Calculations on CrInCs2Br6 (Fm-3m) with LDA (remark: not the ground state) yield a volume per atom of 31.4 Å^3/atom.
With LDA, we obtain for BSe (R3m) a volume per atom of 15.6 Å^3/atom.